DFT results

Formula & System & Method & Remark & Apparent barrier along the proposed path, referenced to the gas-phase reactant [eV] \\
\hline
SiClI3* → SiClI2* + I* on the Ni/Si-terminated NiSi(010) surface (lattice parameters b < a < c) & - & r²SCAN+rVV10//rev-vdW-DF2 & the same calculation in rev-vdW-DF2 missed its lab check; it probably has a faster way to split; no saddle, as the path falls straight to the products; a reactant or product has no intact minimum & -1.44 \\
elementary step O3* → O2* + O* on the Ru(10-15) surface precovered by 2.4 Me-amd nm⁻² & 1.69 nm² cell, Me-amd: N,N'-dimethylacetamidinate & rev-vdW-DF2 & this method missed its lab check on clean surfaces' barriers; no saddle, as the path falls straight to the products; a reactant or product has no intact minimum & -3.72 \\
reaction Al(CH3CH(CH2)CH3)3* → Al(CH3CH(CH2)CH3)2* + CH3CH(CH2)CH3* on Al-terminated D023-ZrAl3(110) & - & RPBE//rev-vdW-DF2 & no saddle, as the path falls straight to the products; a reactant or product has no intact minimum & 0.27 \\
RuCl2(CO)3* → RuCl(CO)3* + Cl* on the Al-terminated RuAl(100) surface with 1.9 CH3CH(CH2)CH3/nm² preadsorbed & 1.07 nm² cell & r²SCAN+rVV10//rev-vdW-DF2 & the same calculation in rev-vdW-DF2 missed its lab check on clean surfaces' barriers; no saddle was found on the path & -4.41 \\
the reaction MoO2Cl2* → MoO2Cl* + Cl* on Mo(321) precovered with 7.2 CH3 per nm² & 1.11 nm² cell & r²SCAN+rVV10//rev-vdW-DF2 & the same calculation in rev-vdW-DF2 missed its lab check on clean surfaces' barriers; the barrier may be too high, as the path starts above the reactants' lowest state; the layer rearranges into a higher form than its reference, and a lower one may exist; the search may have missed a lower arrangement of the layer; no saddle was found on the path & -3.77 \\
the reaction AlH3(N(CH3)3)* → AlH3* + N(CH3)3* on Al-terminated γ-TiAl(110) precovered with 3.7 N(CH3)2 per nm² & 1.37 nm² cell & rev-vdW-DF2 & this method missed its lab check on clean surfaces' barriers; the barrier may be far too high, as the path may not begin at the reactant's lowest pose; the layer rearranges into a higher form than its reference, and a lower one may exist; the barrier may be far too high, as the top wasn't joined to the reactant; no saddle, as the path falls straight to the products & -0.74 \\
SiFI3* → SiFI2* + I* on Si-terminated HfSi(210) (b < c < a) & - & rev-vdW-DF2 & this method missed its lab check; it probably has a faster way to split; no saddle, as the path falls straight to the products & -2.70 \\